Compound & Case & Method & Remark & Result \\
\hline
wurtzite GaN with Zn on 16.7% of the cation sites and Ti on 16.7% of the cation sites & (0001) film at +2% biaxial strain, one quasi-random Ga32Zn8Ti8N48 cell & LDA & not checked against measurements & a 3.244 Å; unit-cell edge c 5.064 Å \\
wurtzite GaN with Zn on 12.5% of the cation sites and W on 4.17% of the cation sites & stress-free, one quasi-random Ga40Zn6W2N48 cell & LDA & not checked against measurements & a 3.175 Å; unit-cell edge c 5.157 Å \\
NaCl-type GaN with zinc substituting for 8.33% of the cations and oxygen for 8.33% of the anions & fully relaxed, single Ga$_{44}$Zn$_4$N$_{44}$O$_4$ SQS & PBEsol & not checked against measurements & a 4.230 Å \\
wurtzite-type AlN with ytterbium substituted on 8.33% of the cation sites & fully relaxed, single Al$_{44}$Yb$_4$N$_{48}$ SQS & PBEsol & not checked against measurements & a 3.168 Å; unit-cell edge c 5.018 Å \\
Zn/Ti co-doped rocksalt GaN with 12.5% Zn and 12.5% Ti on the cation sites & fully relaxed, single Ga$_{36}$Zn$_6$Ti$_6$N$_{48}$ SQS & r2SCAN+rVV10 & not checked against measurements & a 4.232 Å \\
hexagonal wurtzite GaN & σ$_{ij}$ = 0 for all components & r2SCAN+rVV10 & - & a 3.177 Å; unit-cell edge c 5.174 Å \\
polar orthorhombic Hf$_{0.5}$Zr$_{0.5}$O$_2$ (space group 29) with cation-site Gd at 12.5% and compensating O vacancies on 3.12% of the O sublattice & (111) film, -2% epitaxial strain, one Hf$_{14}$Zr$_{14}$Gd$_4$O$_{62}$ SQS supercell & r²SCAN & not checked against measurements & a 5.236 Å; lattice constant b 5.073 Å; unit-cell edge c 5.137 Å \\
zinc-blende-type GaN alloyed with Li and Nb at cation fractions of 12.5% and 12.5%, respectively & fully relaxed, single Ga$_{36}$Li$_6$Nb$_6$N$_{48}$ SQS & PBEsol & not checked against measurements & a 4.545 Å \\